Computed values

the gas-phase dissociation dioxane⁺ → C4H7O2⁺ (SMILES [CH]1COCCO1) + H (parent molecule: 1,4-dioxane) was studied in ωB97M-V//ωB97X-D3(BJ) (remark: not checked against measurements), where its dissociation energy D_0 equals 1.53 eV.
Within r2SCAN with spin–orbit coupling, Cu2SnTe3 (Imm2, no. 44) (at the r2SCAN equilibrium geometry, lattice constants ordered a < c < b) (remark: without dispersion, so weakly bound layers or chains may lie too far apart; its Fermi surface is small, so slight doping could change this greatly; it has a gap, or nearly one, in some functional, so may be no metal) is found to have a resistivity–mean free path product for transport along a, constant-λ approximation of 171 ×10⁻¹⁶ Ω m², a (ρ₀λ)_b, constant mean free path of 314 ×10⁻¹⁶ Ω m², a resistivity–mean free path product for transport along c, constant-λ approximation of 232 ×10⁻¹⁶ Ω m² and a ρλ product (constant mean free path, from the direction-averaged conductivity) of 225 ×10⁻¹⁶ Ω m².
Rh2As (Fm-3m, no. 225) was studied in RPBE + Boltzmann transport with electron-phonon scattering (remark: the same calculation in r2SCAN missed its lab check), where its intrinsic (phonon-limited) resistivity ρ at 295 K equals 5.02 micro-ohm cm and its EMFP at 295 K (ρλ product / phonon-limited resistivity) equals 21.1 nm.
Within harmonic transition-state theory on rev-vdW-DF2, HCO* dissociation to CH* + O* at the (111) surface of iridium (remark: this method missed its lab check on barriers) is found to have a log10(k1/s⁻¹), forward step, T = 200 °C of -1.8, a log10(k1/s⁻¹), forward step, T = 300 °C of 0.7, a log10(k1/s⁻¹), forward step, T = 400 °C of 2.5 and a log₁₀(k_−1/s⁻¹), reverse step, per site with θ = 1 for each reacting adsorbate, T = 300 °C of -1.7.
Within PBE0-D3(BJ)/SMD//B3LYP-D4, H3O⁺-assisted hydrolysis of Si(NH2)3–CH2SiH3 (a cluster mimicking SiCN) at the Si–C bond in water (associative attack at 1 molar etchant, with 3 more water molecules included explicitly) (remark: this method missed its lab check; probably overstates the barrier, as another protonated group would leave first) is found to have an overall free-energy barrier ΔG‡ (25 °C, largest climb from the reactants or any earlier minimum) of 134.3 kJ/mol and a lg(k/s⁻¹) per bond from Eyring theory at 25 °C and c(etchant) = 1 mol/L of -10.7.
Within harmonic transition-state theory on rev-vdW-DF2, Zn(C2H5)(acac)(ads) → Zn(C2H5)(ads) + acac(ads) on Rh(111) (acac: acetylacetonate) (remark: this method missed its lab check on barriers) is found to have a log10(k1/s⁻¹), forward step, T = 200 °C of 11.2, a log10(k1/s⁻¹), forward step, T = 300 °C of 11.5, a log10(k1/s⁻¹), forward step, T = 400 °C of 11.7, a log₁₀(k_−1/s⁻¹), reverse step, per site with θ = 1 for each reacting adsorbate, T = 300 °C of 11.0 and a log10 of the reactive sticking coefficient at 300 °C of 0.0.
the gas-phase reaction InMe2(tBu) → InHMe2 + Me2C=CH2 was studied in transition-state theory on r2SCAN-D4//PBE0-D3(BJ) (remark: not checked against measurements), where its log10 of the high-pressure-limit rate constant in s⁻¹ at 200 °C equals -3.5, its log10 of the high-pressure-limit rate constant in s⁻¹ at 300 °C equals -0.7 and its log10 of the high-pressure-limit rate constant in s⁻¹ at 400 °C equals 1.2.
Within HSE06 ΔSCF on r2SCAN geometries, an O atom (neighbours In at 2.02 Å (which has 5 O), In at 2.19 Å (6 O), In at 2.20 Å (7 O); 2.93 Å from the defect) at an O vacancy (charge +2; the missing O was bonded to 1 In and 3 Zn; nearest metals Zn at 1.8 Å, Zn at 2.4 Å, Zn at 2.5 Å, Zn at 2.9 Å and In at 3.2 Å) in amorphous In-Ga-Zn-O (In:Ga:Zn = 5:1:6) (remark: not checked against measurements; a learned potential made the glass; without the cell's charged background, about 0.2 eV higher per unit of positive charge) is found to have a ΔEB(O 1s) with respect to the pristine-film O average of -0.91 eV.
A C atom (bonded to H and 2 C, and to Co of the surface) of intact adsorbed hexafluoroacetylacetone (enol) on CoSi2(111) (bare, Si-Co-Si termination) (adsorbed at a surface density of 0.91 × 10¹⁴ per cm²) was studied in PBEsol ΔSCF on r2SCAN+rVV10 geometries (remark: not checked against measurements), where its core-level C 1s binding-energy shift (relative to C bonded to H and 2 C in gaseous Hhfac, after adding the adsorbate-free surface's work function) equals -2.17 eV.
the gas-phase reaction AlF3(CO) → AlF3 + CO was studied in ωB97M(2)//PBE0-D3(BJ) (remark: this method missed its lab check), where its bond dissociation enthalpy (BDE) at 298 K equals 59.2 kJ/mol.
Within HSE06, interstitial Pd in monoclinic ZrO2 (P21/c) (remark: a lower state may be missing; a charge may not be stable; this method missed its lab check on levels) is found to have a free-to-bound emission linewidth at room temperature (hole capture in charge state +1) of 0.74 eV.
Within rev-vdW-DF2//r2SCAN+rVV10, the reaction La* + 3 F* + 2 CH3COOH(g) → La vacancy + LaF(CH3COO)2(g) + 2 HF(g) at a top La atom (originally bonded to 9 F) on (0001)-oriented LaF3 surface (surface area of 1.33 nm² per cell) (remark: r2SCAN+rVV10 missed its lab check on which materials etch) is found to have an overall ΔE per removed atom of 5.11 eV.
Within HSE06 on r2SCAN geometries, an In atom (bonded to 6 O at 2.11 to 2.28 Å) in amorphous In-Ga-Zn-O (In:Ga:Zn = 2:1:2) (sample 4, generated by quenching, no defect introduced) (remark: such values missed their lab check, which had only other elements; a learned potential made the glass) is found to have a C_Q(¹¹⁵In) of 154 MHz.
Within LDA, rutile TiO2 ((111) film strained 25% of the way to the lattice of WO2, space group C2/c, the ideal rutile cell's axes a ≤ b) (remark: the same calculation in PBEsol on the r2SCAN+rVV10 structure missed its lab check) is found to have an ε∞ along a of 7.18, an optical dielectric constant along the b axis of 7.18 and a high-frequency dielectric constant along c of 8.79.
a single Mo adatom on Ta(110) with Sb in a quarter of its top layer was studied in PBEsol (remark: not checked against measurements; the adatom is metastable, as it's lower once it enters or rearranges the surface; it may sink or react before it hops; the adatom is partly embedded, or the surface buckles under it; the added element's arrangement is assumed), where its activation energy for adatom hopping along the easiest direction equals 1.161 eV and its exchange diffusion barrier with a surface atom equals 0.593 eV.
Within r2SCAN+rVV10//rev-vdW-DF2, a (110)-oriented PdAl surface (P2_13, no. 198) (outer planes as cut: AlPd/Al/Al/AlPd at depths of 0.0/0.7/1.1/1.7 Å) (remark: not checked against measurements) is found to have a γ_surf (at mid-range chemical potentials) of 2.17 J/m2.
Within HSE06, an O vacancy holding one H (charge 0; as H on metal; the missing O was bonded to 2 Ga and 1 Zn; nearest metals Ga at 1.7 Å, Ga at 1.8 Å, Zn at 3.1 Å, Zn at 3.4 Å and In at 3.8 Å) in low-density amorphous InGaZnO4 (5.24 g/cm³) (remark: not checked against measurements; a learned potential made the glass) is found to have an energy above the average of the two neighbouring charge states (positive values indicate a form that is never stable) of 1.66 eV.
the gas-phase reaction Ir(Me-amd)(chd) + NH3 → Ir(NH2)(chd) + HMe-amd (Me-amd: N,N'-dimethylacetamidinato, chd: 1,3-cyclohexadiene) was studied in transition-state theory on PBE0-D3(BJ) (remark: not checked against measurements; the saddle lies below the separated products; the reactants first form a complex; the barrier from the reactants' complex may be much higher), where its log10 of the effective first-order rate constant in s⁻¹ for 100 Pa of coreactant at 200 °C equals -0.3, its log10 of the effective first-order rate constant in s⁻¹ for 100 Pa of coreactant at 300 °C equals 1.3 and its log10 of the effective first-order rate constant in s⁻¹ for 100 Pa of coreactant at 400 °C equals 2.5.
one Y atom on free-standing graphene with a four-atom vacancy (one C plus its three nearest neighbours removed) whose 6 rim atoms each carry one H (at the highest point of the minimum-energy path through the sheet) was studied in r2SCAN+rVV10, where its ΔE_def(sheet) equals 1.25 eV.
Within rev-vdW-DF2, CH2CHCCH2/Ru(10-15) is found to have a q_ads (Bader) of -0.66 e, a ΔWF on adsorption, 1.35 nm² per adsorbate of -0.39 eV and a highest harmonic vibrational frequency of the adsorbate of 2995 cm-1.
Mn on La's site in hexagonal La2O3 (P-3m1) (net spin 2 μB at charge +2 and 3 μB at charge +1) was studied in HSE06 (remark: one charge is never the lowest (negative U)), where its trap level Et − Ev (2+/+) equals 1.54 eV and its trap depth Ec − Et (2+/+) equals 3.70 eV.
Within ωB97M-V//ωB97X-D3(BJ), gaseous SiMe3(NHSiMe3) (name: hexamethyldisilazane (HMDS)) is found to have a N 2p contribution to the orbital from which the electron is removed in vertical ionisation of 64 %, a C 2p contribution to the orbital from which the electron is removed in vertical ionisation of 27 % and an RMS radius of the orbital vacated by vertical ionization of 1.9 Å.
interstitial O near the interface of SiO2 on Si3N4 (1.9 Å into the amorphous SiO2 from interface 1, bonded to 2 Si at charge +2, bonded to 2 Si at charge -2) was studied in HISS (remark: one site in one model; a metastable level in HSE06; includes a wider rearrangement of the stack; the same calculation in HSE06 missed its lab check), where its Fermi level above the amorphous Si3N4 VBM at which charge states -1 and -2 have equal formation energy equals 1.80 eV.
Within HSE06, a P–vacancy defect pair (P_As–v_As) in GaAs (in the most stable geometry along its diffusion pathway) (remark: the same calculation in r2SCAN missed its lab check) is found to have a charge-state -1 relaxation volume, Fermi level pinned to the valence band edge of -30.8 Å3 and a V_rel (q = -1, EF = CBM) of -49.6 Å3.
perovskite SrTiO3 with 2 Ga substituting for Ti and 1 O vacancy per 4 formula units (lowest arrangement found, stress-free, space group Amm2) was studied in r2SCAN+rVV10 (remark: not checked against measurements), where its effective coordination number (ECoN) of Ga equals 4.8, its maximum displacement of gallium atoms from their ideal sites equals 0.20 Å, its average Ti bond length equals 1.911 Å, its minimum Ti bond distance d_min equals 1.775 Å, its effective coordination number (ECoN) of Ti equals 5.3 and its maximum displacement of titanium atoms from their ideal sites equals 0.10 Å.
Within HSE06, a vacancy–F defect pair (v_Si–F_i) in 4H-SiC (P6_3mc, no. 186) (4H polytype, charge -2, spin 1/2, on the quasi-cubic site of Si, about Cs symmetry, nucleus: Si with 4 C at 1.86 to 1.89 Å, 4.55 Å from the atom with the most spin, mean of 2 alike) is found to have a spin density integrated over the atom's Voronoi cell of 0.007 electrons, an atomic p spin population ρp (PAW sphere) of 0.004 electrons and a d-projected spin magnetization within the atom's PAW sphere of 0.001 electrons.
Within RPBE//r2SCAN+rVV10, the etch step (*O)2SiF2 + H2O(g) → (*O)SiF2(OH) + *OH (H2O breaking the Si-O back bond) on a-SiO2 surface at a coverage of 4.1 F nm⁻² (Si site with initial bond lengths Si-F 1.56, 1.58 Å and Si-O 1.60, 1.61 Å, breaking the 1.61 Å bond, 1.45 nm² cell) (remark: not checked against measurements; one patch of a glass that a learned potential made; one site of one small amorphous model; the surface is metastable, as it has a lower form) is found to have an adsorption energy of the pre-reaction complex (negative if exothermic) of 0.15 eV, an E(product) − E(separated reactants) of 0.28 eV and a reaction energy ΔE at the best site identified (product minus isolated reactants) of -0.12 eV.
The etch step (*Si)2(*SiH)SnF + HF(g) + H2O(g) → (*Si)2SnF2 + *SiH2 + H2O(g) (HF breaking the Sn-Si dimer bond, with H2O as the proton's relay; Sn in place of the reacting Si atom) on Si(100)-(2×1), with one H on each dimer atom (1.18 nm² cell) was studied in HSE06-D3(BJ)//r2SCAN+rVV10 (remark: not checked against measurements), where its ΔE_ads of the co-adsorbed reactant pair (negative if favorable) equals -0.98 eV, its energy of the separated products relative to the separated reactants equals -0.36 eV, its reaction energy from separated reactants to adsorbed products equals -0.72 eV and its E_des of the gaseous product equals 0.36 eV.
Within HISS, an O vacancy near the interface of Al2O3 on cation-terminated In0.5Ga0.5As(001) (3.3 Å into the amorphous Al2O3 from interface 2, the lower cation-terminated (001) face of In0.5Ga0.5As against Al2O3, at a site bonded to 3 Al, Fermi level at the VBM of In0.5Ga0.5As, against O2 molecules) (remark: one site in one model; a nearby site is lower; a lower state of another sort isn't counted; a lower structure may be missing; not checked against measurements) is found to have a ΔHf (q = +2) of 4.34 eV.
HfCl4 adsorbed on a full inhibitor layer of (dimethylamino)trimethylsilane (bound by SiMe3(NMe2) → SiC4H12N* + CH3*; 0.9 per nm²) on bare noncrystalline Al2O3 (1.11 nm² supercell, gas pressure 10 Pa) was studied in transition-state theory on rev-vdW-DF2//r2SCAN+rVV10 (remark: not checked against measurements; one patch of a glass that a learned potential made; with estimated vibrations), where its log10(equilibrium coverage) of the molecularly adsorbed species at 250 °C, as a fraction of sites and with reactions neglected equals 0.0.
The 14 Zn atoms in amorphous In-Ga-Zn-O (In:Ga:Zn = 3:1:1) (sample 1, generated by quenching, no defect introduced) was studied in r2SCAN with semicore states (remark: such values missed their lab check; a learned potential made the glass), where its mean absolute ⁶⁷Zn quadrupolar coupling constant C_Q over all sites equals 23.1 MHz, its average absolute ⁶⁷Zn NQCC (C_Q) across the 10 sites bonded to 4 O atoms equals 20.7 MHz and its average absolute ⁶⁷Zn NQCC (C_Q) across the 3 sites bonded to 5 O atoms equals 23.4 MHz.
Within r2SCAN, Ti on Ge's site in diamond-cubic Ge (Fd-3m) (net spin 0 μB at charge 0 and 1 μB at charge -1) (remark: such values missed their lab check) is found to have a lattice relaxation energy in charge state 0, starting from the relaxed structure of charge state -1 of 0.03 eV, a Huang–Rhys S of the final charge state 0 after a vertical transition at the geometry of charge state -1 of 1.7, an effective vibrational energy ħΩ of the charge 0 state along the 0/-1 configuration coordinate of 16 meV, a lattice relaxation energy in charge state -1, starting from the relaxed structure of charge state 0 of 0.03 eV, a Huang–Rhys S of the final charge state -1 after a vertical transition at the geometry of charge state 0 of 1.7 and an effective vibrational energy ħΩ of the charge -1 state along the 0/-1 configuration coordinate of 16 meV.